crystal & symmetry & functional & plasma energy [eV] & root mean square (RMS) electron velocity on the Fermi surface [×10⁵ m/s] & bulk resistivity × electron mean free path [×10⁻¹⁶ Ω m²] & lowest Drude plasma frequency [eV] & maximum plasma frequency [eV] & product of bulk resistivity and mean free path (ρ$_{0λ}$) along the optimal axis [×10⁻¹⁶ Ω m²] \\
\hline
Fe$_{2}$GeLaP & No. 107 & r2SCAN & 2.04 & 3.00 & 38.4 & 1.76 & 2.51 & 28.5 \\
Ca$_{2}$Ge$_{4}$Ni$_{3}$Ru & No. 115 & r2SCAN & 4.15 & 5.18 & 15.8 & 3.28 & 4.52 & 13.0 \\
Y3CrB7 & Cmcm & r2SCAN & 1.95 & 3.18 & 44.3 & 0.78 & 3.04 & 19.4 \\
Ag$_{3}$La$_{5}$ & No. 193 & r2SCAN & 2.14 & 2.13 & 26.4 & 1.64 & 2.89 & 16.4 \\